{"formula": "Fe3Pt2PdNi6", "sg": "Pmm2", "case": "at 7.5 GPa", "xc": "hybrid DFT (HSE06)", "computed electronic band gap [eV]": 0.00}